{"compound": "rutile TiO2 with 1 Ti replaced by Al and 1 interstitial hydrogen in a supercell of 8 formula units", "system": "most stable ordering in the search, (110) layer under +2% equibiaxial strain, P1 phase, a ≤ b along the ideal rutile axes", "method": "r2SCAN+rVV10", "remark": "this method missed its lab check; the cell is polar, so this may be a frozen ferroelectric's response; r2SCAN+rVV10 missed a lab check of how strain shifts anatase's soft mode; undoped rutile TiO2 comes out much too soft", "wavenumber of the soft transverse optical phonon polarised along a [1/cm]": 47, "frequency of the soft mode polarized along b [1/cm]": 47, "soft-mode frequency (E ∥ c) [1/cm]": 47, "soft-mode fraction of the ionic dielectric constant along a": 0.24, "proportion of the ionic dielectric response along b arising from the soft phonon": 0.24, "relative weight of the soft mode in the phonon part of the permittivity (E ∥ c)": 0.89}
{"compound": "perovskite SrTiO3 with 1 Hf for Ti in 4 formula units", "system": "(111) film at -2% biaxial strain, space group P1, pseudocubic axes a ≤ b ≤ c", "method": "r2SCAN+rVV10", "remark": "this method missed its lab check; for one orientation of the dopants; the cell is polar, so this may be a frozen ferroelectric's response; r2SCAN+rVV10 missed a lab check of how strain shifts anatase's soft mode; omits the quantum motion that keeps real SrTiO3 non-polar", "wavenumber of the soft transverse optical phonon polarised along a [1/cm]": 64, "frequency of the soft mode polarized along b [1/cm]": 64, "soft-mode frequency (E ∥ c) [1/cm]": 139, "soft-mode fraction of the ionic dielectric constant along a": 0.56, "proportion of the ionic dielectric response along b arising from the soft phonon": 0.58, "relative weight of the soft mode in the phonon part of the permittivity (E ∥ c)": 0.21}
{"compound": "rutile TiO2 with 1 Ti replaced by Y and 1 O by F in a supercell of 16 formula units", "system": "most stable configuration found, cell and ions fully relaxed, Cm symmetry, ideal rutile axes (a ≤ b)", "method": "PBEsol", "remark": "the same calculation in r2SCAN+rVV10 missed its lab check; the rutile cell can't hold a distortion that may lower it; functionals disagree on how polar it is; the cell is polar, so this may be a frozen ferroelectric's response; undoped rutile TiO2 comes out much too soft", "wavenumber of the soft transverse optical phonon polarised along a [1/cm]": 30, "frequency of the soft mode polarized along b [1/cm]": 30, "soft-mode frequency (E ∥ c) [1/cm]": 30, "soft-mode fraction of the ionic dielectric constant along a": 0.51, "proportion of the ionic dielectric response along b arising from the soft phonon": 0.51, "relative weight of the soft mode in the phonon part of the permittivity (E ∥ c)": 0.54}
{"compound": "SrZrO3 perovskite", "system": "(001)-oriented film under -1% biaxial strain, space group P21/m, pseudocubic setting with a ≤ b", "method": "r2SCAN+rVV10", "remark": "this method missed its lab check; r2SCAN+rVV10 missed a lab check of how strain shifts anatase's soft mode", "wavenumber of the soft transverse optical phonon polarised along a [1/cm]": 150, "frequency of the soft mode polarized along b [1/cm]": 121, "soft-mode frequency (E ∥ c) [1/cm]": 150, "soft-mode fraction of the ionic dielectric constant along a": 0.19, "proportion of the ionic dielectric response along b arising from the soft phonon": 0.19, "relative weight of the soft mode in the phonon part of the permittivity (E ∥ c)": 0.14}
{"compound": "Sc-doped anatase TiO2 with 4 Sc substituting for Ti and 2 oxygen vacancies per 8 formula units", "system": "most stable configuration found, cell and ions fully relaxed, C2/m symmetry, ideal anatase axes (a ≤ b)", "method": "r2SCAN+rVV10", "remark": "this method missed its lab check; the anatase cell is partly reconstructed", "wavenumber of the soft transverse optical phonon polarised along a [1/cm]": 152, "frequency of the soft mode polarized along b [1/cm]": 323, "soft-mode frequency (E ∥ c) [1/cm]": 323, "soft-mode fraction of the ionic dielectric constant along a": 0.13, "proportion of the ionic dielectric response along b arising from the soft phonon": 0.39, "relative weight of the soft mode in the phonon part of the permittivity (E ∥ c)": 0.28}
{"compound": "rutile TiO2 with 1 Be for Ti and 1 interstitial Be in 16 formula units", "system": "lowest arrangement found, stress-free, space group C2/m, the ideal rutile cell's axes a ≤ b", "method": "LDA", "remark": "the same calculation in r2SCAN+rVV10 missed its lab check; the rutile cell is partly reconstructed; the rutile cell can't hold a distortion that may lower it; undoped rutile TiO2 comes out much too soft", "wavenumber of the soft transverse optical phonon polarised along a [1/cm]": 179, "frequency of the soft mode polarized along b [1/cm]": 140, "soft-mode frequency (E ∥ c) [1/cm]": 99, "soft-mode fraction of the ionic dielectric constant along a": 0.41, "proportion of the ionic dielectric response along b arising from the soft phonon": 0.67, "relative weight of the soft mode in the phonon part of the permittivity (E ∥ c)": 0.18}
{"compound": "rutile TiO2 codoped with 4 In_Ti and 4 Sb_Ti per 8 f.u.", "system": "lowest-energy configuration found, zero stress, space group P-421m, axes of the ideal rutile cell with a ≤ b", "method": "r2SCAN+rVV10", "remark": "this method missed its lab check; undoped rutile TiO2 comes out much too soft", "wavenumber of the soft transverse optical phonon polarised along a [1/cm]": 110, "frequency of the soft mode polarized along b [1/cm]": 110, "soft-mode frequency (E ∥ c) [1/cm]": 277, "soft-mode fraction of the ionic dielectric constant along a": 0.14, "proportion of the ionic dielectric response along b arising from the soft phonon": 0.14, "relative weight of the soft mode in the phonon part of the permittivity (E ∥ c)": 0.16}
{"compound": "rutile TiO2 with 1 Ti replaced by Al and 1 interstitial hydrogen in a supercell of 8 formula units", "system": "most energetically favorable configuration examined, (101) film epitaxially constrained to the IrO2 lattice, symmetry P1, ideal rutile parent-cell axes", "method": "LDA", "remark": "the same calculation in r2SCAN+rVV10 missed its lab check; for one orientation of the dopants; r2SCAN+rVV10 missed a lab check of how strain shifts anatase's soft mode; undoped rutile TiO2 comes out much too soft", "wavenumber of the soft transverse optical phonon polarised along a [1/cm]": 57, "frequency of the soft mode polarized along b [1/cm]": 57, "soft-mode frequency (E ∥ c) [1/cm]": 119, "soft-mode fraction of the ionic dielectric constant along a": 0.27, "proportion of the ionic dielectric response along b arising from the soft phonon": 0.20, "relative weight of the soft mode in the phonon part of the permittivity (E ∥ c)": 0.46}
{"compound": "anatase TiO2 supercell of 8 formula units with 1 B substituting for Ti and 1 F for O", "system": "most stable of the configurations tested, unstressed, P1 space group, axes in the ideal anatase setting with a ≤ b", "method": "PBEsol", "remark": "the same calculation in r2SCAN+rVV10 missed its lab check; the cell is polar, so this may be a frozen ferroelectric's response", "wavenumber of the soft transverse optical phonon polarised along a [1/cm]": 89, "frequency of the soft mode polarized along b [1/cm]": 224, "soft-mode frequency (E ∥ c) [1/cm]": 391, "soft-mode fraction of the ionic dielectric constant along a": 0.12, "proportion of the ionic dielectric response along b arising from the soft phonon": 0.16, "relative weight of the soft mode in the phonon part of the permittivity (E ∥ c)": 0.10}
{"compound": "Hf-doped SrTiO3 perovskite (5 Hf replacing Ti per 8 f.u.)", "system": "one special quasirandom structure, stress-free, space group P1, pseudo-cubic axes ordered a ≤ b ≤ c", "method": "LDA", "remark": "the same calculation in r2SCAN+rVV10 missed its lab check; the cell is polar, so this may be a frozen ferroelectric's response; omits the quantum motion that keeps real SrTiO3 non-polar", "wavenumber of the soft transverse optical phonon polarised along a [1/cm]": 224, "frequency of the soft mode polarized along b [1/cm]": 75, "soft-mode frequency (E ∥ c) [1/cm]": 71, "soft-mode fraction of the ionic dielectric constant along a": 0.16, "proportion of the ionic dielectric response along b arising from the soft phonon": 0.08, "relative weight of the soft mode in the phonon part of the permittivity (E ∥ c)": 0.14}
{"compound": "La-substituted rutile TiO2 (8-f.u. supercell, 2 La_Ti, 1 oxygen vacancy)", "system": "most stable ordering in the search, (110) layer under 0% equibiaxial strain, P1 phase, a ≤ b along the ideal rutile axes", "method": "LDA", "remark": "the same calculation in r2SCAN+rVV10 missed its lab check; the rutile cell is partly reconstructed; for one orientation of the dopants; r2SCAN+rVV10 missed a lab check of how strain shifts anatase's soft mode; undoped rutile TiO2 comes out much too soft", "wavenumber of the soft transverse optical phonon polarised along a [1/cm]": 180, "frequency of the soft mode polarized along b [1/cm]": 227, "soft-mode frequency (E ∥ c) [1/cm]": 355, "soft-mode fraction of the ionic dielectric constant along a": 0.14, "proportion of the ionic dielectric response along b arising from the soft phonon": 0.12, "relative weight of the soft mode in the phonon part of the permittivity (E ∥ c)": 0.13}
{"compound": "LaAlO3 perovskite", "system": "(001)-oriented film under 0% biaxial strain, space group P-1, pseudocubic setting with a ≤ b", "method": "PBEsol", "remark": "the same calculation in r2SCAN+rVV10 missed its lab check; its symmetry isn't settled; r2SCAN+rVV10 missed a lab check of how strain shifts anatase's soft mode", "wavenumber of the soft transverse optical phonon polarised along a [1/cm]": 174, "frequency of the soft mode polarized along b [1/cm]": 165, "soft-mode frequency (E ∥ c) [1/cm]": 165, "soft-mode fraction of the ionic dielectric constant along a": 0.72, "proportion of the ionic dielectric response along b arising from the soft phonon": 0.42, "relative weight of the soft mode in the phonon part of the permittivity (E ∥ c)": 0.40}
{"compound": "SrTiO3 perovskite", "system": "coherently strained (111) film, biaxial ε∥ = 0%, P-1 symmetry, referred to pseudocubic axes with c ≥ b ≥ a", "method": "LDA", "remark": "the same calculation in r2SCAN+rVV10 missed its lab check; functionals disagree on whether it's polar; r2SCAN+rVV10 missed a lab check of how strain shifts anatase's soft mode; omits the quantum motion that keeps real SrTiO3 non-polar", "wavenumber of the soft transverse optical phonon polarised along a [1/cm]": 41, "frequency of the soft mode polarized along b [1/cm]": 41, "soft-mode frequency (E ∥ c) [1/cm]": 81, "soft-mode fraction of the ionic dielectric constant along a": 0.53, "proportion of the ionic dielectric response along b arising from the soft phonon": 0.71, "relative weight of the soft mode in the phonon part of the permittivity (E ∥ c)": 0.87}
{"compound": "Hf-doped SrTiO3 perovskite (1 Hf replacing Ti per 8 f.u.)", "system": "stress-free, space group R3, pseudocubic axes a ≤ b ≤ c", "method": "LDA", "remark": "the same calculation in r2SCAN+rVV10 missed its lab check; the cell is polar, so this may be a frozen ferroelectric's response; omits the quantum motion that keeps real SrTiO3 non-polar", "wavenumber of the soft transverse optical phonon polarised along a [1/cm]": 152, "frequency of the soft mode polarized along b [1/cm]": 152, "soft-mode frequency (E ∥ c) [1/cm]": 152, "soft-mode fraction of the ionic dielectric constant along a": 0.14, "proportion of the ionic dielectric response along b arising from the soft phonon": 0.14, "relative weight of the soft mode in the phonon part of the permittivity (E ∥ c)": 0.14}
{"compound": "TiO2 (anatase, 8 f.u.) with Ti partially replaced by 1 Al and 1 Sb", "system": "most stable configuration found, cell and ions fully relaxed, P-42m symmetry, ideal anatase axes (a ≤ b)", "method": "r2SCAN+rVV10", "remark": "this method missed its lab check", "wavenumber of the soft transverse optical phonon polarised along a [1/cm]": 240, "frequency of the soft mode polarized along b [1/cm]": 240, "soft-mode frequency (E ∥ c) [1/cm]": 385, "soft-mode fraction of the ionic dielectric constant along a": 0.10, "proportion of the ionic dielectric response along b arising from the soft phonon": 0.10, "relative weight of the soft mode in the phonon part of the permittivity (E ∥ c)": 0.66}
{"compound": "rutile TiO2 supercell (8 formula units) with 1 Zr substituting for Ti", "system": "(101) layer strained to match RuO2 in plane, space group P-1, indexed on the ideal rutile cell", "method": "r2SCAN+rVV10", "remark": "this method missed its lab check; functionals disagree on whether it's polar; for one orientation of the dopants; r2SCAN+rVV10 missed a lab check of how strain shifts anatase's soft mode; undoped rutile TiO2 comes out much too soft", "wavenumber of the soft transverse optical phonon polarised along a [1/cm]": 28, "frequency of the soft mode polarized along b [1/cm]": 47, "soft-mode frequency (E ∥ c) [1/cm]": 47, "soft-mode fraction of the ionic dielectric constant along a": 0.13, "proportion of the ionic dielectric response along b arising from the soft phonon": 0.39, "relative weight of the soft mode in the phonon part of the permittivity (E ∥ c)": 0.30}
{"compound": "rutile (100) TiO2/SiO2 SL", "system": "3 cation planes alternating with 3, zero external stress, symmetry P2/m, a, b, c directions of undistorted rutile", "method": "PBEsol", "remark": "the same calculation in r2SCAN+rVV10 missed its lab check; undoped rutile TiO2 comes out much too soft", "wavenumber of the soft transverse optical phonon polarised along a [1/cm]": 317, "frequency of the soft mode polarized along b [1/cm]": 212, "soft-mode frequency (E ∥ c) [1/cm]": 110, "soft-mode fraction of the ionic dielectric constant along a": 0.63, "proportion of the ionic dielectric response along b arising from the soft phonon": 0.30, "relative weight of the soft mode in the phonon part of the permittivity (E ∥ c)": 0.36}
{"compound": "TiO2 (anatase, 8 f.u.) with Ti partially replaced by 2 Ga and 1 Mo", "system": "most stable configuration found, fully relaxed cell, Cm symmetry, parent anatase axes a ≤ b", "method": "PBEsol", "remark": "the same calculation in r2SCAN+rVV10 missed its lab check", "wavenumber of the soft transverse optical phonon polarised along a [1/cm]": 140, "frequency of the soft mode polarized along b [1/cm]": 134, "soft-mode frequency (E ∥ c) [1/cm]": 307, "soft-mode fraction of the ionic dielectric constant along a": 0.10, "proportion of the ionic dielectric response along b arising from the soft phonon": 0.14, "relative weight of the soft mode in the phonon part of the permittivity (E ∥ c)": 0.31}
{"compound": "layered perovskite Sr2TiO4 (Ruddlesden-Popper type) with Ca occupying 4 of the Sr sites in every 4 formula units", "system": "lowest arrangement found, stress-free, space group P-421m, the ideal Ruddlesden-Popper cell's axes a ≤ b", "method": "r2SCAN+rVV10", "remark": "this method missed its lab check", "wavenumber of the soft transverse optical phonon polarised along a [1/cm]": 161, "frequency of the soft mode polarized along b [1/cm]": 161, "soft-mode frequency (E ∥ c) [1/cm]": 263, "soft-mode fraction of the ionic dielectric constant along a": 0.66, "proportion of the ionic dielectric response along b arising from the soft phonon": 0.66, "relative weight of the soft mode in the phonon part of the permittivity (E ∥ c)": 0.14}
{"compound": "Ba-doped SrTiO3 perovskite (1 Ba replacing Sr per 4 f.u.)", "system": "film with 0% biaxial strain in the (001) plane, Pm symmetry, pseudocubic frame with a ≤ b", "method": "PBEsol", "remark": "the same calculation in r2SCAN+rVV10 missed its lab check; for one orientation of the dopants; the cell is polar, so this may be a frozen ferroelectric's response; r2SCAN+rVV10 missed a lab check of how strain shifts anatase's soft mode; omits the quantum motion that keeps real SrTiO3 non-polar", "wavenumber of the soft transverse optical phonon polarised along a [1/cm]": 88, "frequency of the soft mode polarized along b [1/cm]": 88, "soft-mode frequency (E ∥ c) [1/cm]": 88, "soft-mode fraction of the ionic dielectric constant along a": 0.11, "proportion of the ionic dielectric response along b arising from the soft phonon": 0.11, "relative weight of the soft mode in the phonon part of the permittivity (E ∥ c)": 0.61}
{"compound": "rutile TiO2 with 2 Al for Ti and 1 O vacancy in 8 formula units", "system": "lowest arrangement found, (100) film at +1% biaxial strain, space group P1, the ideal rutile cell's axes", "method": "PBEsol", "remark": "the same calculation in r2SCAN+rVV10 missed its lab check; r2SCAN+rVV10 missed a lab check of how strain shifts anatase's soft mode; undoped rutile TiO2 comes out much too soft", "wavenumber of the soft transverse optical phonon polarised along a [1/cm]": 263, "frequency of the soft mode polarized along b [1/cm]": 262, "soft-mode frequency (E ∥ c) [1/cm]": 124, "soft-mode fraction of the ionic dielectric constant along a": 0.22, "proportion of the ionic dielectric response along b arising from the soft phonon": 0.15, "relative weight of the soft mode in the phonon part of the permittivity (E ∥ c)": 0.64}
{"compound": "rutile TiO2 supercell (8 formula units) with 1 Ge substituting for Ti", "system": "(101) film coherently strained to SnO2, space group P1, axes of the ideal rutile cell", "method": "LDA", "remark": "the same calculation in r2SCAN+rVV10 missed its lab check; the cell is polar, so this may be a frozen ferroelectric's response; r2SCAN+rVV10 missed a lab check of how strain shifts anatase's soft mode; undoped rutile TiO2 comes out much too soft", "wavenumber of the soft transverse optical phonon polarised along a [1/cm]": 74, "frequency of the soft mode polarized along b [1/cm]": 80, "soft-mode frequency (E ∥ c) [1/cm]": 130, "soft-mode fraction of the ionic dielectric constant along a": 0.13, "proportion of the ionic dielectric response along b arising from the soft phonon": 0.11, "relative weight of the soft mode in the phonon part of the permittivity (E ∥ c)": 0.23}
{"compound": "perovskite-phase CaTiO3 with Sc occupying 1 of the Ti sites and F occupying 1 of the O sites in 8 formula units", "system": "lowest-energy config. found, stress = 0, SG P1, pseudocubic a ≤ b ≤ c", "method": "PBEsol", "remark": "the same calculation in r2SCAN+rVV10 missed its lab check; functionals disagree on how polar it is; the cell is polar, so this may be a frozen ferroelectric's response", "wavenumber of the soft transverse optical phonon polarised along a [1/cm]": 85, "frequency of the soft mode polarized along b [1/cm]": 73, "soft-mode frequency (E ∥ c) [1/cm]": 85, "soft-mode fraction of the ionic dielectric constant along a": 0.36, "proportion of the ionic dielectric response along b arising from the soft phonon": 0.52, "relative weight of the soft mode in the phonon part of the permittivity (E ∥ c)": 0.21}
{"compound": "rutile phase of TiO2", "system": "(110) film clamped to the lattice of WO2, space group Imma, the ideal rutile cell's axes a ≤ b", "method": "r2SCAN+rVV10", "remark": "this method missed its lab check; r2SCAN+rVV10 missed a lab check of how strain shifts anatase's soft mode; undoped rutile TiO2 comes out much too soft", "wavenumber of the soft transverse optical phonon polarised along a [1/cm]": 190, "frequency of the soft mode polarized along b [1/cm]": 190, "soft-mode frequency (E ∥ c) [1/cm]": 146, "soft-mode fraction of the ionic dielectric constant along a": 0.45, "proportion of the ionic dielectric response along b arising from the soft phonon": 0.45, "relative weight of the soft mode in the phonon part of the permittivity (E ∥ c)": 0.14}